Relaxed structures from a DFT study of W on In's site in In3AlAs4 (P-43m)

They can include metastable forms and reference structures, such as a clean host or a free molecule. Learned potentials proposed many of the starting structures, and made any amorphous part.

A periodic cell (Al6As24In17W, charge +3), relaxed in HSE06:
48
Lattice="-5.9727 -5.9727 5.9727 -5.9727 5.9727 5.9727 -5.9727 0 -11.9455" pbc="T T T"
As -7.272 1.57 -7.531
In -8.922 -2.916 -6.003
Al -11.887 0.011 -5.993
Al -5.882 0.012 -5.97
In -8.989 3.06 -5.945
As -7.355 -1.41 -4.577
As -10.492 1.422 -4.548
As -4.543 1.467 -4.525
As -13.375 4.526 -4.537
As -10.65 -4.397 -4.411
As -13.25 -1.546 -4.421
W -11.943 -2.966 -2.981
In -8.912 -0.002 -3.045
In -2.982 -0.004 -2.986
In -11.938 2.985 -2.992
In -14.975 0.003 -2.922
In -5.981 2.979 -2.941
As -10.639 -1.536 -1.54
As -4.53 -1.433 -1.441
As -13.388 1.432 -1.428
As -7.425 1.399 -1.421
As -10.511 4.528 -1.439
In -8.914 -3.049 0.009
Al -12.002 0.013 0.022
Al -5.971 -0.02 -0.014
Al -0.089 0.013 -0.004
In -8.947 2.978 0.009
As -7.413 -1.43 1.407
As -10.492 1.391 1.401
As -7.411 4.537 1.44
As -13.381 -1.423 1.459
As -4.588 1.442 1.453
In -5.955 -2.991 2.938
In -3.005 -0.008 2.911
In -11.89 2.983 2.948
In -8.957 -0.029 2.988
In -6.021 2.98 3.02
In -14.905 -0.003 3.063
As -7.396 -4.502 4.523
As -4.533 -1.425 4.522
As -13.323 1.447 4.521
As -10.503 -1.429 4.566
As -7.419 1.391 4.572
As -4.592 4.563 4.577
In -9.004 -3.052 5.96
Al -11.947 -0.019 5.986
In -8.969 2.977 5.96
As -10.489 1.399 7.394

A periodic cell (Al6As24In17W, charge +2, net moment 1 μB), relaxed in HSE06:
48
Lattice="-5.9727 -5.9727 5.9727 -5.9727 5.9727 5.9727 -5.9727 0 -11.9455" pbc="T T T"
As -7.277 1.528 -7.499
In -8.941 -2.95 -5.987
Al -11.904 0.004 -5.981
Al -5.906 0.017 -5.98
In -8.972 3.026 -5.959
As -7.365 -1.417 -4.578
As -13.25 -1.519 -4.45
As -10.495 1.419 -4.545
As -4.54 1.461 -4.534
As -10.646 -4.438 -4.441
W -11.948 -2.974 -2.981
In -8.931 -0.021 -3.025
In -2.984 0.006 -2.987
In -11.94 2.991 -2.99
In -5.982 2.981 -2.957
In -14.955 -0.018 -2.945
As -10.639 -1.516 -1.519
As -4.534 -1.426 -1.435
As -13.386 1.427 -1.429
As -7.419 1.4 -1.427
As -10.505 4.535 -1.434
In -8.933 -3.023 -0.008
Al -11.983 0.007 0.01
Al -5.97 -0.011 -0.007
Al -0.066 0.021 0.009
In -8.944 2.978 0.004
As -13.379 -1.419 1.446
As -7.406 -1.431 1.41
As -10.498 1.401 1.406
As -7.406 4.543 1.436
As -4.575 1.44 1.45
In -2.989 0.006 2.945
In -5.954 -2.991 2.955
In -14.924 0.01 3.027
In -8.955 -0.021 2.987
In -11.903 2.988 2.956
In -6.006 2.988 3.015
As -7.402 -4.51 4.532
As -4.533 -1.421 4.532
As -13.337 1.443 4.523
As -10.508 -1.428 4.562
As -7.409 1.4 4.567
As -4.58 4.561 4.58
In -8.984 -3.024 5.977
Al -11.948 -0.011 5.981
In -8.971 2.976 5.964
As -10.494 1.4 7.398
As -7.409 4.532 7.405

A periodic cell (Al6As24In17W, charge +1, net moment 2 μB), relaxed in HSE06:
48
Lattice="-5.9727 -5.9727 5.9727 -5.9727 5.9727 5.9727 -5.9727 0 -11.9455" pbc="T T T"
As -7.318 1.52 -7.485
In -8.963 -2.961 -5.982
Al -11.913 -0.003 -5.969
Al -5.933 0.021 -5.984
In -8.953 3.012 -5.965
As -7.388 -1.413 -4.573
As -10.603 -4.447 -4.455
As -13.283 -1.513 -4.462
As -10.5 1.432 -4.547
As -4.54 1.445 -4.529
W -11.947 -2.978 -2.982
In -14.929 -0.015 -2.961
In -8.954 -0.017 -3.011
In -2.983 -0.006 -2.987
In -11.941 2.995 -2.987
In -5.98 2.985 -2.965
As -10.607 -1.51 -1.509
As -16.5 -1.408 -1.397
As -4.54 -1.435 -1.436
As -13.384 1.437 -1.424
As -7.418 1.406 -1.431
As -10.508 4.536 -1.423
In -8.956 -3.011 -0.011
Al -11.975 -0.002 -0.002
Al -5.971 -0.008 -0.006
Al -0.039 0.024 0.014
In -8.948 2.975 0.006
As -13.383 -1.412 1.45
As -7.411 -1.434 1.411
As -10.505 1.403 1.412
As -4.56 1.435 1.439
As -7.399 4.535 1.438
In -5.959 -2.99 2.961
In -14.943 0.017 3.014
In -8.957 -0.017 2.987
In -2.972 0.013 2.958
In -11.929 2.987 2.958
In -5.98 2.988 3.015
As -7.4 -4.527 4.528
As -4.533 -1.414 4.525
As -13.352 1.437 4.534
As -10.504 -1.432 4.562
As -7.404 1.402 4.559
In -8.959 -3.011 5.98
Al -11.946 -0.007 5.981
In -8.964 2.974 5.963
As -10.493 1.405 7.401
As -7.406 4.533 7.397

A periodic cell (Al6As24In17W, net moment 3 μB), relaxed in HSE06:
48
Lattice="-5.9727 -5.9727 5.9727 -5.9727 5.9727 5.9727 -5.9727 0 -11.9455" pbc="T T T"
In -8.887 0.061 -8.961
As -7.321 1.541 -7.396
In -8.956 -2.978 -6.021
Al -11.918 -0.016 -5.987
Al -5.974 0.022 -5.945
In -8.96 2.99 -5.929
As -10.59 -4.457 -4.571
As -13.36 4.554 -4.554
As -13.241 -1.537 -4.515
As -7.425 -1.43 -4.548
As -10.518 1.415 -4.528
As -4.548 1.443 -4.51
W -11.918 -3.031 -2.99
In -5.983 -2.982 -2.99
In -14.867 -0.067 -3.007
In -9.02 -0.069 -2.964
In -2.985 -0.008 -2.988
In -11.943 2.992 -2.986
In -5.994 2.992 -2.958
As -10.655 -1.516 -1.435
As -16.463 -1.438 -1.431
As -4.542 -1.435 -1.429
As -13.369 1.419 -1.44
As -7.438 1.4 -1.441
As -10.528 4.56 -1.419
In -8.984 -2.987 0.003
Al -11.973 0 0.032
Al -5.972 0.006 -0.003
In -8.961 2.988 -0.008
As -7.408 -1.426 1.42
As -10.513 1.435 1.434
As -4.527 1.434 1.425
As -7.399 4.534 1.432
As -13.408 -1.405 1.478
In -5.945 -2.98 2.958
In -8.957 0.002 2.988
In -14.993 0.058 2.988
In -5.958 2.981 2.99
As -7.394 -4.53 4.507
As -4.507 -1.4 4.497
As -13.387 1.439 4.547
As -7.396 1.424 4.549
As -10.508 -1.425 4.555
In -8.932 -2.992 5.968
Al -11.947 0.007 5.978
In -8.955 2.985 5.978
As -10.478 1.401 7.413
Al -11.947 0.007 11.905

A periodic cell (Al6As24In17W, charge -1), relaxed in HSE06:
48
Lattice="-5.9727 -5.9727 5.9727 -5.9727 5.9727 5.9727 -5.9727 0 -11.9455" pbc="T T T"
In -8.936 0.015 -8.94
As -7.324 1.515 -7.493
Al -11.949 -5.959 -5.958
In -9 -3.003 -5.967
Al -11.961 -0.018 -5.954
Al -5.992 0.011 -6.001
In -8.938 2.971 -5.995
As -7.422 -1.424 -4.566
As -10.516 1.432 -4.555
As -4.546 1.423 -4.551
As -10.621 -4.451 -4.464
As -13.276 -1.534 -4.455
W -11.964 -3.005 -2.997
In -6.002 -2.995 -3.008
In -14.903 -0.043 -3.007
In -9.008 -0.045 -2.983
In -2.997 -0.01 -2.996
In -11.955 2.982 -2.993
In -5.985 2.98 -3.001
As -10.643 -1.54 -1.542
As -7.421 1.409 -1.454
As -16.49 -1.422 -1.42
As -4.557 -1.447 -1.441
As -13.393 1.431 -1.432
As -10.521 4.534 -1.434
In -9.005 -2.976 -0.051
Al -11.949 -0.022 -0.037
Al -5.985 -0.005 -0.007
In -8.966 2.968 -0.014
As -7.425 -1.451 1.409
As -13.386 -1.416 1.427
As -10.528 1.413 1.418
As -4.543 1.416 1.42
As -7.407 4.525 1.425
In -5.978 -2.994 2.979
In -14.979 0.019 2.951
In -8.97 -0.017 2.976
In -5.958 2.978 2.989
As -7.418 -4.55 4.53
As -10.515 -1.449 4.545
As -4.554 -1.417 4.53
As -13.393 1.417 4.534
As -7.408 1.413 4.533
In -8.933 -2.976 5.999
Al -11.955 -0.005 5.963
In -8.969 2.968 5.966
As -10.514 1.41 7.406
As -7.418 4.532 7.393

A periodic cell (Al6As24In17W, charge -3), relaxed in HSE06:
48
Lattice="-5.9727 -5.9727 5.9727 -5.9727 5.9727 5.9727 -5.9727 0 -11.9455" pbc="T T T"
In -8.895 0.045 -8.888
As -7.224 1.582 -7.564
In -8.973 -2.921 -5.965
Al -5.995 0.07 -6.006
In -8.906 2.887 -6.016
Al -11.977 -0.059 -5.878
As -10.444 -4.615 -4.636
As -7.41 -1.355 -4.546
As -10.512 1.404 -4.521
As -4.508 1.448 -4.548
As -13.148 -1.662 -4.365
W -11.752 -3.207 -3.145
In -14.838 -0.084 -3.069
In -5.997 -2.964 -3.021
In -2.983 0 -2.987
In -11.958 2.947 -2.987
In -9.048 -0.077 -2.892
As -10.751 -1.622 -1.601
As -7.397 1.442 -1.459
As -16.442 -1.444 -1.433
As -4.558 -1.428 -1.424
As -13.406 1.431 -1.418
As -10.531 4.54 -1.424
In -9.029 -2.907 -0.088
Al -11.928 -0.036 -0.068
Al -5.989 0.029 0.006
In -8.95 2.992 -0.01
As -13.36 -1.44 1.396
As -7.448 -1.404 1.412
As -10.524 1.435 1.417
As -4.527 1.407 1.437
As -7.384 4.538 1.428
In -11.922 -2.957 2.976
In -5.994 -2.959 2.979
In -14.92 -0.033 2.98
In -8.972 0.042 3.005
In -5.93 2.98 3.002
As -7.414 -4.533 4.542
As -4.567 -1.386 4.538
As -13.388 1.445 4.526
As -10.488 -1.417 4.584
As -7.38 1.416 4.566
Al -5.98 5.936 5.932
Al -11.946 0.043 5.969
In -8.968 2.975 5.98
In -8.896 -2.943 6.07
As -10.525 1.442 7.431
As -7.411 4.535 7.404

A periodic cell (Al6As24In17W, charge -2, net moment 1 μB), relaxed in HSE06:
48
Lattice="-5.9727 -5.9727 5.9727 -5.9727 5.9727 5.9727 -5.9727 0 -11.9455" pbc="T T T"
In -8.944 0.01 -8.93
As -7.358 1.499 -7.452
Al -11.94 -5.951 -5.969
In -8.995 -3.014 -5.979
Al -6.002 0.012 -5.982
In -8.947 2.972 -5.985
Al -11.967 -0.035 -5.934
As -7.435 -1.424 -4.561
As -4.541 1.429 -4.551
As -10.601 -4.451 -4.488
As -10.517 1.42 -4.547
As -13.221 -1.58 -4.43
W -11.974 -3.093 -2.987
In -6.008 -2.988 -3.011
In -14.873 -0.067 -3.042
In -9.031 -0.069 -2.952
In -2.997 -0.007 -2.996
In -11.953 2.966 -2.993
As -10.686 -1.587 -1.573
As -7.417 1.424 -1.463
As -16.479 -1.414 -1.427
As -4.564 -1.437 -1.435
As -13.385 1.417 -1.443
As -10.528 4.544 -1.436
In -9.018 -2.96 -0.073
Al -11.934 -0.04 -0.062
Al -5.991 0.018 -0.004
In -8.966 2.978 -0.02
As -13.375 -1.417 1.418
As -7.437 -1.434 1.399
As -1.438 -1.432 1.423
As -10.534 1.421 1.411
As -4.542 1.422 1.428
As -7.402 4.534 1.419
In -14.975 0.018 2.935
In -11.946 -2.977 2.975
In -5.989 -2.98 2.973
In -8.966 0.014 2.975
In -5.957 2.989 2.995
As -7.425 -4.542 4.53
As -4.565 -1.422 4.537
As -13.393 1.416 4.529
As -7.402 1.422 4.544
As -10.503 -1.429 4.551
In -8.92 -2.952 6.019
Al -11.948 0.015 5.961
In -8.971 2.98 5.97
As -10.516 1.422 7.413

A periodic cell (Al6As24In17W, charge -2, net moment 5 μB), relaxed in HSE06:
48
Lattice="-5.9727 -5.9727 5.9727 -5.9727 5.9727 5.9727 -5.9727 0 -11.9455" pbc="T T T"
In -8.925 0.009 -8.912
As -7.31 1.439 -7.449
Al -6.019 -0.027 -5.969
In -8.912 2.924 -6.031
Al -11.922 5.946 -5.99
In -9.027 -3.049 -5.935
As -10.51 1.425 -4.557
As -4.551 1.411 -4.56
As -10.63 -4.531 -4.512
As -13.293 -1.471 -4.524
As -7.448 -1.462 -4.529
W -11.96 -2.992 -2.995
In -6.007 -2.993 -2.975
In -9.026 -0.053 -2.959
In -2.998 -0.008 -2.997
In -11.955 2.962 -2.996
As -10.621 -1.472 -1.468
As -7.408 1.424 -1.456
As -4.563 -1.428 -1.427
As -13.398 1.427 -1.432
As -10.528 4.537 -1.439
In -9.018 -2.954 -0.05
Al -11.945 -0.003 -0.02
Al -5.986 0.016 0.011
In -8.967 2.982 -0.023
As -13.387 -1.438 1.403
As -7.42 -1.435 1.428
As -10.533 1.449 1.436
As -4.513 1.418 1.426
As -7.405 4.543 1.408
In -14.987 0.008 2.92
In -11.952 -2.983 2.957
In -5.984 -2.984 2.996
In -8.968 0.015 2.979
In -5.958 2.982 2.956
As -7.414 -4.563 4.539
As -10.52 -1.433 4.529
As -13.424 1.417 4.527
As -7.402 1.451 4.521
As -4.519 4.512 4.513
As -4.552 -1.437 4.553
Al -11.955 0.016 5.946
In -8.919 -2.955 6
Al -5.993 -0.004 5.978
In -8.971 2.983 5.975
As -10.53 1.424 7.408
As -7.412 4.536 7.396
In -8.913 -0.049 8.914

A periodic cell (Al6As24In17W, net moment 1 μB), relaxed in HSE06:
48
Lattice="-5.9727 -5.9727 5.9727 -5.9727 5.9727 5.9727 -5.9727 0 -11.9455" pbc="T T T"
In -8.931 0.013 -8.952
As -7.318 1.517 -7.486
Al -11.958 -5.948 -5.95
In -8.977 -2.972 -5.962
Al -11.934 -0.009 -5.955
Al -5.958 0.022 -5.991
In -8.937 3.002 -5.984
As -7.398 -1.411 -4.561
As -10.495 1.44 -4.552
As -10.602 -4.45 -4.453
As -13.286 -1.517 -4.458
As -4.536 1.439 -4.536
W -11.949 -2.983 -2.984
In -14.91 -0.023 -2.985
In -8.976 -0.024 -2.988
In -2.983 -0.001 -2.987
In -11.942 2.99 -2.986
As -10.605 -1.519 -1.516
As -16.49 -1.407 -1.409
As -4.543 -1.434 -1.437
As -13.389 1.441 -1.419
As -7.412 1.42 -1.442
As -10.507 4.537 -1.423
In -8.97 -3.005 -0.033
Al -11.952 -0.01 -0.017
Al -5.975 0 -0.005
In -8.95 2.978 0.002
As -13.373 -1.415 1.442
As -7.419 -1.439 1.408
As -10.511 1.415 1.421
As -4.547 1.422 1.443
As -7.396 4.536 1.438
In -11.943 -2.982 2.995
In -5.969 -2.982 2.974
In -14.958 0.017 2.978
In -8.956 -0.011 2.986
In -11.946 2.988 2.965
In -5.963 2.989 3.008
As -7.403 -4.533 4.535
As -4.541 -1.417 4.534
As -13.365 1.422 4.529
As -7.399 1.415 4.55
As -10.496 -1.437 4.564
In -8.945 -3.004 6.001
Al -11.941 0 5.979
In -8.963 2.977 5.968
As -10.5 1.419 7.413
As -7.407 4.534 7.398

A periodic cell (Al6As24In17W, charge +3), relaxed in DD-RSH-CAM:
48
Lattice="-5.9727 -5.9727 5.9727 -5.9727 5.9727 5.9727 -5.9727 0 -11.9455" pbc="T T T"
As -7.264 1.57 -7.53
In -8.926 -2.922 -5.999
Al -11.886 0.01 -5.991
Al -5.883 0.013 -5.971
In -8.986 3.055 -5.949
As -7.354 -1.407 -4.582
As -10.494 1.418 -4.55
As -4.546 1.467 -4.529
As -13.372 4.53 -4.538
As -10.658 -4.397 -4.412
As -13.242 -1.545 -4.422
W -11.943 -2.966 -2.98
In -8.916 -0.008 -3.041
In -2.982 -0.001 -2.986
In -11.938 2.984 -2.992
In -14.971 -0.003 -2.926
In -5.983 2.979 -2.939
As -10.648 -1.535 -1.539
As -4.533 -1.43 -1.439
As -13.387 1.429 -1.426
As -7.424 1.395 -1.418
As -10.514 4.533 -1.438
In -8.918 -3.045 0.003
Al -12.003 0.011 0.021
Al -5.97 -0.019 -0.014
Al -0.088 0.015 -0.003
In -8.948 2.979 0.007
As -7.411 -1.427 1.402
As -10.493 1.386 1.397
As -7.408 4.54 1.438
As -13.379 -1.421 1.456
As -4.591 1.44 1.452
In -5.954 -2.991 2.936
In -3.002 -0.004 2.917
In -11.89 2.983 2.945
In -8.957 -0.031 2.988
In -6.021 2.98 3.023
In -14.908 0.001 3.057
As -7.392 -4.501 4.527
As -4.535 -1.424 4.525
As -13.32 1.445 4.522
As -10.505 -1.427 4.571
As -7.417 1.386 4.577
As -4.594 4.566 4.581
In -9.001 -3.048 5.966
Al -11.949 -0.018 5.986
In -8.969 2.978 5.962
As -10.49 1.394 7.391

A periodic cell (Al6As24In17W, charge +2, net moment 1 μB), relaxed in DD-RSH-CAM:
48
Lattice="-5.9727 -5.9727 5.9727 -5.9727 5.9727 5.9727 -5.9727 0 -11.9455" pbc="T T T"
As -7.277 1.528 -7.499
In -8.941 -2.95 -5.987
Al -11.904 0.004 -5.981
Al -5.906 0.017 -5.98
In -8.972 3.026 -5.959
As -7.365 -1.417 -4.578
As -13.25 -1.519 -4.45
As -10.495 1.419 -4.545
As -4.54 1.461 -4.534
As -10.646 -4.438 -4.441
W -11.948 -2.974 -2.981
In -8.931 -0.021 -3.025
In -2.984 0.006 -2.987
In -11.94 2.991 -2.99
In -5.982 2.981 -2.957
In -14.955 -0.018 -2.945
As -10.639 -1.516 -1.519
As -4.534 -1.426 -1.435
As -13.386 1.427 -1.429
As -7.419 1.4 -1.427
As -10.505 4.535 -1.434
In -8.933 -3.023 -0.008
Al -11.983 0.007 0.01
Al -5.97 -0.011 -0.007
Al -0.066 0.021 0.009
In -8.944 2.978 0.004
As -13.379 -1.419 1.446
As -7.406 -1.431 1.41
As -10.498 1.401 1.406
As -7.406 4.543 1.436
As -4.575 1.44 1.45
In -2.989 0.006 2.945
In -5.954 -2.991 2.955
In -14.924 0.01 3.027
In -8.955 -0.021 2.987
In -11.903 2.988 2.956
In -6.006 2.988 3.015
As -7.402 -4.51 4.532
As -4.533 -1.421 4.532
As -13.337 1.443 4.523
As -10.508 -1.428 4.562
As -7.409 1.4 4.567
As -4.58 4.561 4.58
In -8.984 -3.024 5.977
Al -11.948 -0.011 5.981
In -8.971 2.976 5.964
As -10.494 1.4 7.398
As -7.409 4.532 7.405

A periodic cell (Al6As24In17W, charge +1, net moment 2 μB), relaxed in DD-RSH-CAM:
48
Lattice="-5.9727 -5.9727 5.9727 -5.9727 5.9727 5.9727 -5.9727 0 -11.9455" pbc="T T T"
As -7.318 1.52 -7.485
In -8.963 -2.961 -5.982
Al -11.913 -0.003 -5.969
Al -5.933 0.021 -5.984
In -8.953 3.012 -5.965
As -7.388 -1.413 -4.573
As -10.603 -4.447 -4.455
As -13.283 -1.513 -4.462
As -10.5 1.432 -4.547
As -4.54 1.445 -4.529
W -11.947 -2.978 -2.982
In -14.929 -0.015 -2.961
In -8.954 -0.017 -3.011
In -2.983 -0.006 -2.987
In -11.941 2.995 -2.987
In -5.98 2.985 -2.965
As -10.607 -1.51 -1.509
As -16.5 -1.408 -1.397
As -4.54 -1.435 -1.436
As -13.384 1.437 -1.424
As -7.418 1.406 -1.431
As -10.508 4.536 -1.423
In -8.956 -3.011 -0.011
Al -11.975 -0.002 -0.002
Al -5.971 -0.008 -0.006
Al -0.039 0.024 0.014
In -8.948 2.975 0.006
As -13.383 -1.412 1.45
As -7.411 -1.434 1.411
As -10.505 1.403 1.412
As -4.56 1.435 1.439
As -7.399 4.535 1.438
In -5.959 -2.99 2.961
In -14.943 0.017 3.014
In -8.957 -0.017 2.987
In -2.972 0.013 2.958
In -11.929 2.987 2.958
In -5.98 2.988 3.015
As -7.4 -4.527 4.528
As -4.533 -1.414 4.525
As -13.352 1.437 4.534
As -10.504 -1.432 4.562
As -7.404 1.402 4.559
In -8.959 -3.011 5.98
Al -11.946 -0.007 5.981
In -8.964 2.974 5.963
As -10.493 1.405 7.401
As -7.406 4.533 7.397

A periodic cell (Al6As24In17W, net moment 3 μB), relaxed in DD-RSH-CAM:
48
Lattice="-5.9727 -5.9727 5.9727 -5.9727 5.9727 5.9727 -5.9727 0 -11.9455" pbc="T T T"
In -8.884 0.064 -8.959
As -7.318 1.543 -7.391
In -8.955 -2.979 -6.023
Al -11.918 -0.017 -5.987
Al -5.975 0.023 -5.944
In -8.961 2.989 -5.926
As -10.594 -4.457 -4.579
As -7.423 -1.427 -4.552
As -13.356 4.559 -4.557
As -13.233 -1.538 -4.516
As -10.522 1.41 -4.53
As -4.551 1.442 -4.513
W -11.916 -3.035 -2.99
In -5.984 -2.982 -2.991
In -14.863 -0.071 -3.008
In -9.024 -0.074 -2.963
In -2.985 -0.009 -2.988
In -11.943 2.993 -2.986
In -5.995 2.992 -2.958
As -10.663 -1.515 -1.432
As -16.464 -1.436 -1.429
As -4.545 -1.433 -1.426
As -13.366 1.415 -1.439
As -7.437 1.395 -1.44
As -10.531 4.564 -1.416
In -8.985 -2.985 0.001
Al -11.973 0 0.034
Al -5.972 0.006 -0.003
In -8.96 2.988 -0.009
As -7.406 -1.424 1.417
As -10.515 1.433 1.432
As -4.529 1.431 1.422
As -7.396 4.536 1.429
As -13.407 -1.401 1.477
In -5.944 -2.98 2.958
In -8.957 0.001 2.988
In -14.997 0.062 2.986
In -5.957 2.98 2.991
As -7.392 -4.532 4.509
As -4.508 -1.396 4.498
As -10.511 -1.422 4.559
As -13.385 1.436 4.55
As -7.394 1.421 4.552
In -8.93 -2.99 5.969
Al -11.947 0.007 5.978
In -8.955 2.985 5.979
As -10.479 1.395 7.412
Al -11.946 0.007 11.903

A periodic cell (Al6As24In17W, charge -1), relaxed in DD-RSH-CAM:
48
Lattice="-5.9727 -5.9727 5.9727 -5.9727 5.9727 5.9727 -5.9727 0 -11.9455" pbc="T T T"
In -8.935 0.016 -8.939
As -7.319 1.516 -7.495
Al -11.946 -5.957 -5.956
In -9.002 -3.004 -5.966
Al -11.962 -0.02 -5.952
Al -5.994 0.014 -6.003
In -8.936 2.97 -5.995
As -7.42 -1.42 -4.57
As -10.518 1.429 -4.559
As -4.549 1.421 -4.555
As -10.626 -4.45 -4.463
As -13.271 -1.535 -4.454
W -11.963 -3.005 -2.997
In -6.004 -2.995 -3.009
In -14.902 -0.044 -3.008
In -9.01 -0.046 -2.982
In -2.997 -0.01 -2.996
In -11.955 2.981 -2.993
In -5.986 2.98 -3.001
As -10.648 -1.541 -1.543
As -7.419 1.405 -1.452
As -16.492 -1.418 -1.416
As -4.56 -1.445 -1.438
As -13.391 1.428 -1.428
As -10.524 4.537 -1.431
In -9.007 -2.975 -0.052
Al -11.947 -0.024 -0.04
Al -5.985 -0.005 -0.007
In -8.967 2.968 -0.015
As -13.383 -1.413 1.424
As -7.423 -1.449 1.405
As -10.531 1.41 1.415
As -4.545 1.413 1.417
As -7.404 4.527 1.423
In -14.98 0.02 2.949
In -5.978 -2.994 2.979
In -8.97 -0.017 2.976
In -5.957 2.978 2.99
As -7.415 -4.553 4.534
As -10.518 -1.447 4.548
As -4.557 -1.414 4.534
As -13.391 1.414 4.537
As -7.404 1.41 4.536
In -8.931 -2.975 6.001
Al -11.955 -0.005 5.963
In -8.969 2.968 5.967
As -10.517 1.406 7.404
As -7.415 4.536 7.39

A periodic cell (Al6As24In17W, charge -3), relaxed in DD-RSH-CAM:
48
Lattice="-5.9727 -5.9727 5.9727 -5.9727 5.9727 5.9727 -5.9727 0 -11.9455" pbc="T T T"
In -8.891 0.045 -8.887
As -7.225 1.589 -7.561
In -8.974 -2.918 -5.966
Al -5.999 0.075 -6.009
In -8.906 2.89 -6.012
Al -11.981 -0.064 -5.874
As -10.446 -4.613 -4.638
As -4.51 1.446 -4.553
As -7.408 -1.349 -4.549
As -10.514 1.399 -4.526
As -13.146 -1.662 -4.359
W -11.752 -3.21 -3.145
In -14.835 -0.083 -3.068
In -5.998 -2.965 -3.023
In -2.983 0.001 -2.986
In -11.958 2.948 -2.989
In -9.05 -0.08 -2.89
As -10.756 -1.624 -1.603
As -7.397 1.439 -1.459
As -16.442 -1.441 -1.431
As -4.562 -1.426 -1.421
As -13.403 1.429 -1.415
As -10.536 4.544 -1.42
In -9.029 -2.905 -0.091
Al -11.926 -0.039 -0.072
Al -5.99 0.03 0.005
In -8.951 2.992 -0.01
As -13.356 -1.438 1.392
As -7.447 -1.4 1.41
As -10.53 1.43 1.412
As -4.527 1.402 1.434
As -7.381 4.539 1.426
In -11.921 -2.957 2.976
In -5.995 -2.959 2.979
In -14.921 -0.035 2.98
In -8.972 0.045 3.006
In -5.929 2.978 3.001
As -7.411 -4.535 4.546
As -4.571 -1.382 4.539
As -13.386 1.442 4.529
As -10.489 -1.415 4.589
As -7.374 1.413 4.57
Al -5.977 5.939 5.933
Al -11.946 0.043 5.97
In -8.968 2.973 5.98
In -8.894 -2.943 6.071
As -10.526 1.436 7.432
As -7.408 4.538 7.4

A periodic cell (Al6As24In17W, charge -2, net moment 1 μB), relaxed in DD-RSH-CAM:
48
Lattice="-5.9727 -5.9727 5.9727 -5.9727 5.9727 5.9727 -5.9727 0 -11.9455" pbc="T T T"
In -8.942 0.01 -8.929
As -7.355 1.501 -7.451
Al -11.937 -5.948 -5.967
In -8.996 -3.014 -5.98
Al -6.005 0.015 -5.984
In -8.946 2.972 -5.984
Al -11.969 -0.038 -5.932
As -7.435 -1.421 -4.564
As -10.52 1.417 -4.551
As -4.544 1.426 -4.554
As -10.605 -4.448 -4.488
As -13.217 -1.58 -4.429
W -11.975 -3.093 -2.986
In -6.009 -2.988 -3.012
In -14.871 -0.069 -3.042
In -9.034 -0.07 -2.953
In -2.997 -0.007 -2.996
In -11.953 2.967 -2.993
As -10.69 -1.588 -1.575
As -7.416 1.42 -1.463
As -16.481 -1.411 -1.423
As -4.568 -1.435 -1.433
As -13.382 1.413 -1.439
As -10.532 4.549 -1.432
In -9.019 -2.96 -0.075
Al -11.931 -0.043 -0.064
Al -5.991 0.018 -0.004
In -8.967 2.978 -0.021
As -13.372 -1.414 1.415
As -7.435 -1.431 1.396
As -1.434 -1.428 1.42
As -10.537 1.418 1.407
As -4.543 1.419 1.425
As -7.399 4.536 1.416
In -14.977 0.019 2.934
In -11.945 -2.977 2.975
In -5.99 -2.98 2.972
In -8.966 0.015 2.975
In -5.956 2.989 2.995
As -7.423 -4.545 4.533
As -4.568 -1.42 4.54
As -13.392 1.413 4.532
As -7.397 1.419 4.547
As -10.504 -1.426 4.554
In -8.919 -2.951 6.02
Al -11.948 0.015 5.962
In -8.97 2.981 5.97
As -10.516 1.418 7.412

A periodic cell (Al6As24In17W, charge -2, net moment 5 μB), relaxed in DD-RSH-CAM:
48
Lattice="-5.9727 -5.9727 5.9727 -5.9727 5.9727 5.9727 -5.9727 0 -11.9455" pbc="T T T"
In -8.924 0.01 -8.911
As -7.306 1.435 -7.444
Al -6.021 -0.029 -5.966
In -8.91 2.924 -6.03
Al -11.92 5.944 -5.993
In -9.028 -3.05 -5.935
As -10.512 1.424 -4.56
As -4.553 1.408 -4.563
As -10.636 -4.533 -4.516
As -13.285 -1.468 -4.527
As -7.448 -1.462 -4.53
W -11.962 -2.995 -2.995
In -6.007 -2.994 -2.974
In -9.029 -0.054 -2.958
In -14.882 -0.05 -3.033
In -2.998 -0.008 -2.997
In -11.955 2.965 -2.996
As -10.63 -1.47 -1.465
As -7.406 1.419 -1.455
As -4.566 -1.426 -1.424
As -13.396 1.426 -1.429
As -10.531 4.541 -1.435
In -9.02 -2.952 -0.052
Al -11.944 0 -0.017
Al -5.986 0.016 0.011
In -8.967 2.983 -0.025
As -13.385 -1.434 1.402
As -7.418 -1.434 1.424
As -10.534 1.448 1.434
As -4.514 1.415 1.422
As -7.402 4.546 1.406
In -14.989 0.009 2.919
In -11.952 -2.984 2.957
In -5.985 -2.984 2.996
In -8.968 0.013 2.979
In -5.957 2.981 2.954
As -7.411 -4.567 4.542
As -10.523 -1.432 4.534
As -13.423 1.414 4.53
As -7.4 1.449 4.523
As -4.519 4.513 4.513
As -4.554 -1.433 4.554
Al -11.955 0.017 5.946
In -8.916 -2.953 6.001
Al -5.993 -0.001 5.975
In -8.972 2.983 5.976
As -10.531 1.42 7.407
As -7.409 4.54 7.392
